First-principles data

trigonal Ba3Pd2(0001) (space group #164); DFT-r2SCAN; E_surf: 0.23 J m⁻²
tetragonal Ag2AlGaTe4(001) (space group #121); DFT-r2SCAN; E_surf: 0.27 J m⁻²